r2SCAN meta-GGA predicts that the (100) surface of Mg4Rh3Cu (I4/mmm) (8.7 Å film) has a density of states N(E) averaged over approximately EF ± 0.2 eV of 0.376 states/eV per atom.

DFT (PBEsol) gives the (100) surface of TiSiNbGe3 (C2) (4.3 Å film) a density of states N(E) averaged over approximately EF ± 0.2 eV of 0.418 states/eV per atom.